Computed values

PET-OMAD-S (machine-learned potential) predicts that RbSrLaTeO6 (F-43m) (+1.6% biaxial strain in the (111) plane) (remark: doubtful: the cells may differ in a second way, such as a distortion that only some of them made, so their differences needn't come from the stated change) has a strain energy of -10.28 meV/atom and a ⟨σ∥⟩ (tension positive) of 0.514 GPa.

PBE+D3(BJ) gives selenium (P3_121, trigonal) (+2% strain along [0001], no Poisson relaxation) a strain energy of 2.364 meV/atom and a tension-positive uniaxial stress of 1.987 GPa.

SevenNet-l3i5 (machine-learned potential) predicts that ordered Ge0.875Sn0.125 (P3m1, trigonal) (under biaxial strain of -1.5% in the (0001) plane) has a strain energy of 3.422 meV/atom and a ⟨σ∥⟩ (tension positive) of -1.484 GPa.

SevenNet-l3i5 (machine-learned potential) gives GdPtHgCd (F-43m) (+2.4% uniaxial strain along [111], other dimensions held) a strain energy of 3.218 meV/atom and a tension-positive uniaxial stress of 1.823 GPa.

EAM (force field) predicts that PdCoFe6 (Amm2, orthorhombic) (+1.5% shear, axes [100] and [010]) has a strain energy of 0.976 meV/atom and a shear stress τ of 1.748 GPa.

Tersoff (force field) predicts that low quartz (silicon dioxide) (under biaxial strain of +1.5% in the (11-20) plane) has a strain energy of 2.248 meV/atom and a ⟨σ∥⟩ (tension positive) of 1.744 GPa.

PET-MAD-S 1.6 (machine-learned potential) predicts that PbCa3F8 (P4/mmm, tetragonal) (+3.6% shear, axes [110] and [001]) has a strain energy of 1.804 meV/atom and a shear stress τ of 1.089 GPa.

PBE gives Sn3AlV12 (Pmmm, orthorhombic) (under biaxial strain of +0.75% in the (100) plane) a strain energy of 0.375 meV/atom and a ⟨σ∥⟩ (tension positive) of 1.238 GPa.